Computed values

With r2SCAN, we obtain for a Zn atom (bonded to 4 O; 2.34 Å from the defect) at interstitial H (charge -1; as a hydroxyl; nearest metals Zn at 2.3 Å, In at 2.5 Å, In at 2.8 Å, Zn at 2.8 Å and Ga at 3.1 Å) in amorphous phase of In-Ga-Zn-O with 1:1:2 cation stoichiometry (remark: such values missed their lab check; a learned potential made the glass; it may ionize in a larger cell; metals trap two of the electrons, and in HSE06 such forms are almost never as stable as charge +1; includes a lasting rearrangement of the glass) a quadrupole coupling C_Q of ⁶⁷Zn of -7.6 MHz and a field-gradient asymmetry η of 0.50.
With HSE06 on r²SCAN geometries, we obtain for a Zn atom (bonded to 4 O; 3.09 Å from the defect) at interstitial H (charge -1; as a hydroxyl; nearest metals Ga at 2.4 Å, Ga at 2.4 Å, Zn at 2.6 Å, Zn at 3.1 Å and Zn at 3.1 Å) in InGaZnO$_4$ in the amorphous state (remark: such values missed their lab check; a learned potential made the glass; metals trap two of the electrons, and in HSE06 such forms are almost never as stable as charge +1; includes a lasting rearrangement of the glass) a quadrupole coupling C_Q of ⁶⁷Zn of -8.9 MHz.
With LAK on r²SCAN geometries, we obtain for a Zn atom (bonded to 4 O; 3.46 Å from the defect) at an O vacancy (charge 0; the missing O was bonded to 2 In, 1 Ga and 1 Zn; nearest metals In at 1.7 Å, Zn at 1.9 Å, In at 2.5 Å, Ga at 2.6 Å and Zn at 3.5 Å) in amorphous phase of In-Ga-Zn-O with 4:2:3 cation stoichiometry (remark: such values missed their lab check; a learned potential made the glass; it may ionize in a larger cell) a quadrupole coupling C_Q of ⁶⁷Zn of 33.9 MHz.
With LAK on r²SCAN geometries, we obtain for a Zn atom (bonded to 4 O at 1.96 to 2.05 Å) in amorphous In-Ga-Zn oxide (In:Ga:Zn = 1:1:4) (defect-free, quenched sample 3) (remark: such values missed their lab check; a learned potential made the glass) a quadrupole coupling C_Q of ⁶⁷Zn of 20.2 MHz.